First-principles data

compound; case; functional; remark; mean length of the bonds involved in the stretch [angstrom]
OH-terminated α-cristobalite SiO2(101) with 4.9 single Si-OH groups per nm²; band of the O-H stretch of OH bonded to Si (one mode per cell) at the reacting site after the step O-HfBr3* + NH3 → O-HfBr2(NH2)* + HBr (earlier: HfBr4 binds at O-H and loses Br as HBr), 1.6 nm² cell; PBEsol; "another conformer than in r2SCAN+rVV10; the product may have lower forms"; 0.976